Calculated properties

ditantalum nitride [P-31m], solute Be atoms, chemical potentials bounded by the elemental phases or spontaneous vacancy formation, competing compounds not considered
functional: optB86b-vdW on r2SCAN geometries
remark: the same calculation in r2SCAN missed its lab check
equilibrium activation energy Q for diffusion via Ta vacancies in the Ta-rich limit, measured from its lowest-energy site: 6.81 eV
N-rich equilibrium activation enthalpy of diffusion via V_Ta, with its most stable site as the zero of energy: 3.92 eV

tantalum carbide [Fm-3m], solute Cd atoms, chemical potentials bounded by the elemental phases or spontaneous vacancy formation, competing compounds not considered
functional: PBEsol on r2SCAN geometries
remark: the same calculation in r2SCAN missed its lab check; this route is in doubt
equilibrium activation energy Q for diffusion via Ta vacancies in the Ta-rich limit, measured from its lowest-energy site: 8.65 eV
C-rich equilibrium activation enthalpy of diffusion via V_Ta, with its most stable site as the zero of energy: 8.22 eV

tantalum nitride [P-62m], solute Au atoms, chemical potentials bounded by the elemental phases or spontaneous vacancy formation, competing compounds not considered
functional: optB86b-vdW on r2SCAN geometries
remark: the same calculation in r2SCAN missed its lab check; may not be converged with the cell's size; this route is in doubt
equilibrium activation energy Q for diffusion via Ta vacancies in the Ta-rich limit, measured from its lowest-energy site: 6.52 eV
N-rich equilibrium activation enthalpy of diffusion via V_Ta, with its most stable site as the zero of energy: 3.84 eV

tantalum hemicarbide [P-3m1], solute Ca atoms, chemical potentials bounded by the elemental phases or spontaneous vacancy formation, competing compounds not considered
functional: r2SCAN
remark: this method missed its lab check
equilibrium activation energy Q for diffusion via Ta vacancies in the Ta-rich limit, measured from its lowest-energy site: 8.40 eV
C-rich equilibrium activation enthalpy of diffusion via V_Ta, with its most stable site as the zero of energy: 7.30 eV